Computed values

[DFT (r2SCAN)] CaAg2Si2 in I4/mmm, +2.4% biaxial strain in the (100) plane: lattice constant c = 10.80 angstrom, crystal density = 5.278 g/cm3, mean distance to the closest neighbouring atom = 2.613 angstrom, shortest Ag–neighbor distance in the first coordination shell = 2.616 angstrom, distance from silver to the furthest atom in its first coordination sphere = 2.655 angstrom, strain perpendicular to the (100) plane = -1.692 %
[DFT-PBEsol] hexagonal CsTiI3 in P6_3/mmc, No. 194, (10-10) in-plane biaxial strain of +2%: lattice constant c = 6.416 angstrom, crystal density = 4.979 g/cm3, mean distance to the closest neighbouring atom = 3.064 angstrom, shortest Cs–neighbor distance in the first coordination shell = 3.970 angstrom, distance from cesium to the furthest atom in its first coordination sphere = 4.180 angstrom, strain perpendicular to the (10-10) plane = -1.617 %
[DFT (r2SCAN)] C14 Laves phase TaCo2, uniaxial strain ε = +1.5% along [11-20]: lattice constant c = 7.678 angstrom, crystal density = 13.31 g/cm3, mean distance to the closest neighbouring atom = 2.481 angstrom, shortest Co–neighbor distance in the first coordination shell = 2.345 angstrom, distance from cobalt to the furthest atom in its first coordination sphere = 2.398 angstrom, avg. transverse strain ε_T = -0.411 % [observed: unstrained TaCo2 (α, MgZn2 type, P63/mmc): a = 4.797, c = 7.827 Å (X-ray diffraction), density = 12.73 g/cm³ (X-ray density, X-ray diffraction)]
[DFT (r2SCAN)] trigonal Hf6CN2 in P-31m, No. 162, (10-10) in-plane biaxial strain of -0.5%: lattice constant c = 5.185 angstrom, crystal density = 13.09 g/cm3, mean distance to the closest neighbouring atom = 2.251 angstrom, shortest C–neighbor distance in the first coordination shell = 2.257 angstrom, distance from carbon to the furthest atom in its first coordination sphere = 2.269 angstrom, strain perpendicular to the (10-10) plane = 0.232 %
[DFT (r2SCAN)] rhombohedral LiGe2 in R-3m, No. 166, uniaxial strain ε = +1% along [0001] (remark: doubtful): lattice constant c = 13.46 angstrom, shortest Li–neighbor distance in the first coordination shell = 2.746 angstrom, distance from lithium to the furthest atom in its first coordination sphere = 2.855 angstrom
[DFT (r2SCAN)] C11b Cr2Al in I4/mmm, +1% uniaxial strain along [100]: lattice constant c = 8.608 angstrom, crystal density = 5.843 g/cm3, mean distance to the closest neighbouring atom = 2.448 angstrom, shortest Cr–neighbor distance in the first coordination shell = 2.363 angstrom, distance from chromium to the furthest atom in its first coordination sphere = 2.363 angstrom, avg. transverse strain ε_T = -0.267 % [observed: unstrained Cr2Al (C11, I4/mmm): a = 3, c = 8.63 Å; unstrained Cr2Al (I4/mmm): density = 5.633 g/cm³ (X-ray)]
[DFT (r2SCAN)] tetragonal HfPd2In in P4/mmm, No. 123, uniaxial strain ε = -0.75% along [100]: lattice constant c = 6.403 angstrom, crystal density = 11.63 g/cm3, mean distance to the closest neighbouring atom = 2.829 angstrom, shortest In–neighbor distance in the first coordination shell = 2.944 angstrom, distance from indium to the furthest atom in its first coordination sphere = 3.379 angstrom, avg. transverse strain ε_T = 0.304 %
[DFT-PBEsol] tetragonal Ni3Au4 in I4/mmm, No. 139, uniaxial strain ε = +2.4% along [100]: lattice constant c = 23.88 angstrom, crystal density = 16.13 g/cm3, mean distance to the closest neighbouring atom = 2.552 angstrom, shortest Au–neighbor distance in the first coordination shell = 2.618 angstrom, avg. transverse strain ε_T = -1.110 %